Calculated properties

Task: estimate the r2SCAN+rVV10 result for C6H5Br3Se (C2/c).
Answer: mean Bader basin volume (C) 12.1 Å³, mean Bader basin volume (H) 6.6 Å³, mean Bader basin volume (Se) 20.3 Å³ and mean Bader basin volume (Br) 34.4 Å³

Q: What does DFT-r2SCAN give for VRhH (P4/mmm)?
A: The mean Bader basin volume (V) is 9.4 Å³, the mean Bader basin volume (Rh) is 16.1 Å³ and the mean Bader basin volume (H) is 3.3 Å³.

Task: estimate the DFT-r2SCAN result for Fe5Al (C2/m).
Answer: mean Bader basin volume (Fe) 12.8 Å³ and mean Bader basin volume (Al) 7.7 Å³

Task: estimate the DFT-r2SCAN result for Ba2SrPd2 (P4/mbm).
Answer: mean Bader basin volume (Ba) 30.7 Å³, mean Bader basin volume (Sr) 31.4 Å³ and mean Bader basin volume (Pd) 36.6 Å³

Q: What does DFT-r2SCAN give for Y2Pd2Ga3 (C2/m)?
A: The mean Bader basin volume (Y) is 15.9 Å³, the mean Bader basin volume (Pd) is 22.5 Å³ and the mean Bader basin volume (Ga) is 18.6 Å³.

Q: What does DFT-r2SCAN give for BaAgIn (Pnma)?
A: The mean Bader basin volume (Ba) is 29.1 Å³, the mean Bader basin volume (Ag) is 29.2 Å³ and the mean Bader basin volume (In) is 30.9 Å³.

Task: estimate the r2SCAN+U result for K4Pu2Br9 (P-3c1).
Answer: mean Bader basin volume (K) 22.6 Å³, mean Bader basin volume (Pu) 23.9 Å³ and mean Bader basin volume (Br) 45.6 Å³

Task: estimate the r2SCAN+rVV10 result for C9H7BrN2O4 (P21).
Answer: mean Bader basin volume (C) 9.0 Å³, mean Bader basin volume (H) 5.2 Å³, mean Bader basin volume (O) 16.7 Å³, mean Bader basin volume (N) 10.9 Å³ and mean Bader basin volume (Br) 36.3 Å³

Q: What does DFT-r2SCAN give for ScMgPdAg (F-43m)?
A: The mean Bader basin volume (Sc) is 11.2 Å³, the mean Bader basin volume (Mg) is 6.1 Å³, the mean Bader basin volume (Pd) is 28.1 Å³ and the mean Bader basin volume (Ag) is 26.1 Å³.

Task: estimate the DFT-r2SCAN result for SrCaIr2Si2 (P4mm).
Answer: mean Bader basin volume (Sr) 22.6 Å³, mean Bader basin volume (Ca) 16.9 Å³, mean Bader basin volume (Ir) 22.4 Å³ and mean Bader basin volume (Si) 23.9 Å³

Q: What does r2SCAN+rVV10 give for Cs6Au3ICl2 (C2/m)?
A: The mean Bader basin volume (Cs) is 40.4 Å³, the mean Bader basin volume (Au) is 51.3 Å³, the mean Bader basin volume (I) is 59.3 Å³ and the mean Bader basin volume (Cl) is 41.1 Å³.

Task: estimate the r2SCAN+U result for CaCu3Ga2Ru2O12 (Pn-3).
Answer: mean Bader basin volume (Ca) 10.9 Å³, mean Bader basin volume (Cu) 9.4 Å³, mean Bader basin volume (Ga) 6.8 Å³, mean Bader basin volume (Ru) 9.6 Å³ and mean Bader basin volume (O) 10.7 Å³